Ta3VO8 [P2/m] (-2% biaxial strain in the (001) plane) was studied in DFT (PBE), where its largest Ta–ligand distance in the first coordination shell equals 2.126 Å and its strain component in the direction normal to (001) equals 2.292 %.
Within DFT (PBEsol), Ni₂TaHf₂Si₃ [Cm, no. 8] (-0.8% (001) biaxial strain) is found to have a largest Ta–ligand distance in the first coordination shell of 3.404 Å and a strain component in the direction normal to (001) of 0.651 %.
Within DFT (PBEsol), LaYTa2O8 [P2] (-1% biaxial strain in the (010) plane) is found to have a largest Ta–ligand distance in the first coordination shell of 2.197 Å and a strain component in the direction normal to (010) of 1.041 %.
NbTaTiN₃ [Imm2, no. 44] was studied in DFT (r2SCAN), where its largest Ta–ligand distance in the first coordination shell equals 2.182 Å.
Li2TaNbO6 [C2] (+1.5% biaxial strain in the (001) plane) was studied in DFT (PBE), where its largest Ta–ligand distance in the first coordination shell equals 2.087 Å and its strain component in the direction normal to (001) equals 0.947 %.
Within DFT (r2SCAN), NbTaAsP [Imm2, no. 44] (under uniaxial strain of -0.8% in the [010] direction) is found to have a largest Ta–ligand distance in the first coordination shell of 2.613 Å and an average Poisson strain of 0.277 %.
TaVGe₄ [Pmc2₁, no. 26] (under uniaxial strain of -1% in the [001] direction) was studied in DFT (r2SCAN), where its largest Ta–ligand distance in the first coordination shell equals 2.950 Å and its average Poisson strain equals 0.284 %.
Al₃TaTi₂ [Pmmm, no. 47] (+2% (100) biaxial strain) was studied in DFT (PBEsol), where its largest Ta–ligand distance in the first coordination shell equals 2.873 Å and its strain component in the direction normal to (100) equals -0.999 %.
Within DFT (PBE), TaSbO₅ [Cmmm, no. 65] is found to have a largest Ta–ligand distance in the first coordination shell of 1.938 Å.
NbTa₃Se₁₆I₂ [F222, no. 22] (under uniaxial strain of -1% in the [001] direction) was studied in DFT (PBEsol), where its largest Ta–ligand distance in the first coordination shell equals 2.704 Å and its average Poisson strain equals 0.147 %.
Within PBE+D3(BJ), Mo₃TaS₅Te₃ [Pm, no. 6] (-1.2% (001) biaxial strain) is found to have a largest Ta–ligand distance in the first coordination shell of 2.393 Å and a strain component in the direction normal to (001) of 0.555 %.
Ta2O5 [Pmm2] (-0.5% uniaxial strain along [001]) was studied in DFT (r2SCAN), where its largest Ta–ligand distance in the first coordination shell equals 2.397 Å and its average Poisson strain equals 0.182 %.